With r2SCAN meta-GGA, we obtain for Zn$_2$Cd$_3$SeTe$_4$ (Cm) a formation energy of -0.6 eV per atom. Calculations on MnNiSeS3 (Cm) with rev-vdW-DF2 yield a formation energy of -0.5 eV per atom. With PET-MAD-S 1.6 (machine-learned potential), we obtain for the cesium rubidium cadmium arsenide Cs$_2$RbCd$_{12}$As$_9$ (Cmmm) a formation energy of -0.4 eV per atom. With r2SCAN meta-GGA, we obtain for intermetallic Mn$_3$Fe$_2$Ni$_2$ (Imm2) (remark: doubtful: it includes the strain energy of another functional's geometry) a formation energy of 0.3 eV per atom. Calculations on intermetallic NbV$_4$Co (F$\bar{4}$3m) with PET-OMat-S (machine-learned potential) yield a formation energy of 0.2 eV per atom. With PET-MAD-S 1.6 (machine-learned potential), we obtain for NbTiCSi (R3m) a formation energy of -0.7 eV per atom. With HSE06 hybrid DFT, we obtain for the manganese platinum antimonide MnPt$_5$Sb (P4/mmm) (remark: doubtful: it includes the strain energy of another functional's geometry) a formation energy of -0.6 eV per atom. Calculations on Nb$_2$Co$_2$SiGe (P$\bar{4}$m2) with MACE-MPA-0 (machine-learned potential) yield a formation energy of -0.5 eV per atom. With r2SCAN meta-GGA, we obtain for intermetallic BaIr (R$\bar{3}$m) (remark: doubtful) a formation energy of -0.3 eV per atom. With r2SCAN meta-GGA, we obtain for NbVZr$_2$Ti$_4$As$_4$ (Amm2) a formation energy of -0.9 eV per atom. With optB88-vdW, we obtain for the barium bismuth gallium oxide BaBi$_2$Ga$_2$O$_7$ (R32) (remark: doubtful: it includes the strain energy of another functional's geometry) a formation energy of -1.8 eV per atom. Calculations on the calcium silver antimonide CaAgSb (P$\bar{6}$m2) with PET-MAD-S 1.6 (machine-learned potential) yield a formation energy of -0.8 eV per atom. Calculations on AgSeO₃ (P2₁/m, monoclinic) with r2SCAN meta-GGA (remark: doubtful: it includes the strain energy of another functional's geometry) yield a formation energy of -0.4 eV per atom. Calculations on the chromium nickel arsenide CrNi$_3$As$_2$ (Ibam) with DFT (PBEsol) yield a formation energy of -0.2 eV per atom. With SG4, we obtain for the ytterbium palladium boride YbPd$_3$B$_2$ (P6/mmm) a formation energy of -0.5 eV per atom. With MACE-MPA-0 (machine-learned potential), we obtain for the lanthanum zirconium germanide LaZr$_2$Ge (Cmcm) a formation energy of -0.5 eV per atom.